First-principles data

## SrNi3Zn2 [No. 191]
r2SCAN results
compression modulus: 105 GPa

## Ag5GeO4 [No. 14]
r2SCAN results
formation energy per atom: -0.7 eV atom⁻¹

## Rh2SnGe [Pmmn]
r2SCAN results
intraband plasma frequency: 5.43 eV
rms Fermi velocity ⟨v_F²⟩^(1/2): 8.24 ×10⁵ m/s
figure of merit ρ0λ: 14.1 ×10⁻¹⁶ Ω m²
lowest plasma frequency ωp: 4.29 eV
largest principal plasma frequency: 6.15 eV
figure of merit ρλ along the optimal transport axis: 11.2 ×10⁻¹⁶ Ω m²

## Fe3Ni [Pm-3n]
r2SCAN results
average volume of iron atoms by Bader partitioning: 11.4 Å^3
average volume of nickel atoms by Bader partitioning: 12.7 Å^3